Simulation summary

PBEsol run on ordered MgZn0.25Cd0.75Al [P-43m] finished: volume = 21.3 Å³/atom
HLE17 run on K2ScSbTe2S2 [P2/m] (remark: doubtful) finished: hole mass (harmonic mean over directions) = 0.465 m_e
HSE06 run on MnNi3Ga2 [P-3m1], -0.75% biaxial strain in the (0001) plane (remark: doubtful) finished: energy relative to the unstrained cell = 1.274 meV/atom, mean in-plane stress, positive in tension = -2.344 GPa
LDA run on Rb2LiSb [Cmcm] finished: calculated band gap = 0.84 eV